Computed values

According to HSE06, Y2AlCr2F15 in R-3c, #167 has a calculated minimum direct band gap of 5.84 eV.